DFT results

With PET-OMat-S (machine-learned potential), we obtain for a neutral titanium antisite on the molybdenum site (Ti$_{\mathrm{Mo}}$) (site 1 of 4) in TiNbMo$_{6}$ (Amm2) (relative to the pure elements, supercell of 32 atoms) a ΔE$_{f}$ of -0.04 eV.
Calculations on a MgNb$_{2}$Ir$_{3}$(101) slab (P4/mmm) (thickness t = 11.3 Å) with r2SCAN+SOC yield a DOS within ~0.2 eV of E$_{F}$ of 0.599 states/eV per atom.
With HISS, we obtain for a LaZnGa$_{3}$(001) slab (P2$_{1}$/m) (thickness t = 17.1 Å) (remark: doubtful: it includes the strain energy of another functional's geometry) a surface energy σ of 0.96 J/m^2.
Calculations on W substituting for Fe in FePt3 (P4/mmm) (1 in 8) with OFR2 yield a DOS within ~0.4 eV of E$_{F}$ of 0.848 states/eV per atom, a spin polarization P close to the Fermi level of -4.68 %, a net spin magnetization integrated over the cell of 4.798 μ_B and a maximum spin magnetic moment on a single atom of 3.379 μ_B.
Calculations on the (101) surface of BaIn2Te4 (P4/nbm) (13.6 Å film) with vdW-DF3-opt2 yield an E$_{vac}$ − E$_{VBM}$ of 5.41 eV.
With TM, we obtain for a neutral Te vacancy (site 1 of 2) in RhPd3Te6 (R3) (30-atom cell) a DOS within ~0.4 eV of E$_{F}$ of 0.561 states/eV per atom.
Calculations on a SrIr$_{4}$Ga$_{2}$Ge$_{4}$(001) slab (I$\bar{4}$2m) (thickness t = 13.4 Å) with HSE06 (remark: doubtful: it includes the strain energy of another functional's geometry) yield a surface energy σ of 1.89 J/m^2.
With optPBE-vdW, we obtain for the (001) surface of ScIrO4 (P21/c) (3.5 Å film) (remark: doubtful: it includes the strain energy of another functional's geometry) a surface energy σ of 1.27 J/m^2.
Calculations on a (110)-oriented film of NbRh$_{2}$Al$_{3}$ (roughly 8 angstroms thick, using the ordered phase's crystallographic axes, outermost aluminum atoms replaced by silver) with BEEF-vdW yield a DOS within ~0.2 eV of E$_{F}$ of 0.670 states/eV per atom.
Calculations on the neutral point defect V_O (site 2 of 3) in monoclinic RbSO2H (#12) (pure-element reservoirs, 40-atom supercell) with r2SCAN+rVV10 yield a ΔE$_{f}$ of 3.00 eV.
With r2SCAN+SOC, we obtain for a neutral Ge vacancy (next to 8 Ti and 2 W) in Ti4WGe3 (C2/c) (32-atom cell) a DOS within ~0.4 eV of E$_{F}$ of 0.787 states/eV per atom.
Calculations on a 2D form of ordered SnS$_{1.2}$Se$_{0.8}$ (C2/m) (1 layer thick) with LDA yield an E$_{vac}$ − E$_{VBM}$ of 6.36 eV.
With PBEsol, we obtain for the (11-20) surface of Cd3ZnS3Te (R3m) (12.4 Å film) an E$_{vac}$ − E$_{VBM}$ of 5.85 eV.
With r2SCAN, we obtain for a substitutional lead impurity at the aluminum site (Pb$_{\mathrm{Al}}$) in ScInAlN$_{3}$ (P2/m) (1-in-4 replacement) a substitution energy of 4.92 eV.
With r2SCAN, we obtain for a CaLa$_{2}$Ni$_{2}$(100) slab (Cmmm) (thickness t = 8.3 Å) an average distance from each atom to its closest neighbor of 2.649 Å, a vertical distance between the film's topmost and bottommost nuclei of 6.873 Å and a smallest interatomic separation of 2.366 Å.
Calculations on a neutral La vacancy in La2PdNi3As4 (P-4m2) (30-atom cell, from the pure elements) with PBEsol yield a ΔE$_{f}$ of 4.71 eV.